{"compound": "m-ZrO2", "method": "ensemble Monte Carlo (on r²SCAN's valleys corrected by HSE06)", "electron mobility along the field by Monte Carlo at 600 K [cm²/(V s)]": 5, "mean energy of electrons at 100 kV/cm and 600 K [eV]": 0.092, "mean velocity of electrons over their first 50 nm at 100 kV/cm and 600 K [10⁷ cm/s]": 0.05, "drift velocity of electrons at 100 kV/cm and 600 K [10⁷ cm/s]": 0.05}
{"compound": "sulvanite-type NbCu3S4", "method": "ensemble Monte Carlo (on r²SCAN's valleys corrected by HSE06)", "electron mobility along the field by Monte Carlo at 600 K [cm²/(V s)]": 23, "mean energy of electrons at 100 kV/cm and 600 K [eV]": 0.105, "mean velocity of electrons over their first 50 nm at 100 kV/cm and 600 K [10⁷ cm/s]": 0.18, "drift velocity of electrons at 100 kV/cm and 600 K [10⁷ cm/s]": 0.18}